Computed values

Within PBE+D3(BJ), a sheet of As2S3 (+1% uniaxial strain in its plane, at right angles to a shortest lattice vector) is found to have an electron affinity of 3.4 eV. Within DFT-PBEsol, a two-dimensional (2D) nanosheet of ScInSe2Te (remark: doubtful) is found to have an electron affinity of 5.4 eV. A two-dimensional (2D) nanosheet of BiSbTe3 (+3% biaxial strain in its plane) was studied in HSE06@PBE (remark: doubtful), where its electron affinity equals 4.5 eV. Within LAK, a two-dimensional (2D) nanosheet of WMoS4 (on the lattice of WMoSe4) is found to have an electron affinity of 4.7 eV.